- BaPtGa2 (R-3m), point defect Sr_{Ba}, 1 in 8: DFT-PBEsol substitution energy 0.1 eV